Computed values

r2SCAN ΔSCF on r2SCAN+rVV10 geometries run on a-SiO₂ with OH coverage of 4.1 nm⁻², C atom (in C6H20AlN3; bonded to 3 H and N; C-N 1.45 Å; one of 2 alike) of reacted Al(NMe2)3 (turned into C6H20AlN3 (with H2 from the slab, on O)), adsorbed at a surface density of 0.69 × 10¹⁴ per cm² (remark: not checked against measurements; one small patch, and a learned potential made the glass; the surface is metastable, as it has a lower form; other products may be lower) finished: C 1s binding energy shift relative to C bonded to 3 H and N in gas-phase Al(NMe2)3 = 0.04 eV, initial-state part of the C 1s shift (relative to C bonded to 3 H and N in gaseous Al(NMe2)3) = 0.54 eV, final-state (screening) part of the C 1s shift (relative to C bonded to 3 H and N in gaseous Al(NMe2)3) = -0.50 eV